First-principles data

| Crystal | System | Theory | Remark | Result |
|---|---|---|---|---|
| amorphous HfO2 with 6.7 OH groups/nm² | C atom (in C6H18N3Zr; bonded to 3 H and N; one of 6 alike) of the adsorbed product of the step O-H* + Zr(NMe2)4 → O-Zr(NMe2)3* + HNMe2, surface coverage 0.84 nm⁻² | r2SCAN+rVV10 | one small patch, and a learned potential made the glass; the product may have lower forms | minimum C–H bond length 1.09 Å; longest C–H bond length 1.10 Å; carbon–nitrogen bond length 1.45 Å; vertical distance above the highest heavy atom of the adsorbate-free surface -0.3 Å |
| Si(100)-(2×1), with one F on each dimer atom | C atom (bonded to 3 H and N; C-N 1.44 Å; one of 6 alike) of intact adsorbed Zr(NMe2)4, coverage 0.85 per nm² | r2SCAN+rVV10 | at best metastable, as a reacted form is lower | minimum C–H bond length 1.09 Å; longest C–H bond length 1.10 Å; vertical distance above the highest heavy atom of the adsorbate-free surface 4.3 Å |